Computed values

Crystal  System  Theory  Remark  Result
tantalum cluster (n = 4) on a bare ZrN(100) substrate  lowest flat-lying form  r2SCAN+rVV10  -  d_min(Ta-Ta) in the cluster 2.64 angstrom; d_min(N_surf) 2.04 angstrom; Q_Bader of the cluster 0.11 e; Hirshfeld net spin population N↑ − N↓ of the cluster 2.4 Bohr magnetons; adhesion energy of the cluster to the support, without cluster relaxation energy (positive = attractive) 13.79 eV
Ta_5 cluster supported on bare rutile TiO2(110)  lowest flat-lying form  r2SCAN+rVV10  depends on the slab's thickness  d_min(Ta-Ta) in the cluster 2.55 angstrom; d_min(O_surf) 1.98 angstrom; Q_Bader of the cluster 4.50 e; Hirshfeld net spin population N↑ − N↓ of the cluster 1.9 Bohr magnetons; adhesion energy of the cluster to the support, without cluster relaxation energy (positive = attractive) 17.75 eV
2-atom Ta cluster on bare CoSi2(111), ending in a Si-Co-Si trilayer  lowest flat-lying form  r2SCAN+rVV10  -  d_min(Ta-Ta) in the cluster 2.55 angstrom; d_min(Co_surf) 2.25 angstrom; Q_Bader of the cluster 1.42 e; Hirshfeld net spin population N↑ − N↓ of the cluster 1.0 Bohr magnetons; adhesion energy of the cluster to the support, without cluster relaxation energy (positive = attractive) 11.55 eV
Ta_2/1T-SnS2 (monolayer)  lowest form found, including any reaction with the surface  r2SCAN+rVV10  it reacts with the surface, and a lower structure may well be missing  d_min(Ta-Ta) in the cluster 2.96 angstrom; d_min(S_surf) 2.26 angstrom; Q_Bader of the cluster 3.15 e; Hirshfeld net spin population N↑ − N↓ of the cluster 0.0 Bohr magnetons; adhesion energy of the cluster to the support, without cluster relaxation energy (positive = attractive) 13.62 eV